Calculated properties

bare Cu(111) vs. amorphous Si$_3$N$_4$, NH$_2$ and NH densities 4.3 and 4.3 nm⁻², initial uptake of bis(cyclopentadienyl)cobalt with no inhibitor, precursor pressure of 10 Pa
functional: transition-state theory on r2SCAN+rVV10 (no better than guessing on published processes)
remark: this method missed its lab check on sticking probabilities; first steps on ideal surfaces, not a film's selectivity; one patch of a glass that a learned potential made; the slab has a lower form; this approach missed its lab check on selectivity; uptake on Cu(111) may be too high; uptake on Si3N4 may be too low
log10 of the uptake rate on Cu(111) over that on Si3N4 (150 °C): 11.4
log10 of the uptake rate on Cu(111) over that on Si3N4 (250 °C): 8.6
log10 of the uptake rate on Cu(111) over that on Si3N4 (350 °C): 7.2